When GaBNP (#26) (under uniaxial strain of -1.2% in the [100] direction) is calculated with PET-MAD-S 1.6+D3(BJ) (machine-learned potential), the energy relative to the unstrained cell is 1.533 meV/atom and the uniaxial stress, positive in tension is -3.534 GPa.

When delafossite silver aluminum oxide (#166) (biaxially strained by +2.4% in the (10-10) plane, cell otherwise fixed) is calculated with r²SCAN, the energy relative to the unstrained cell is 17.52 meV/atom and the mean in-plane stress, positive in tension is 9.950 GPa.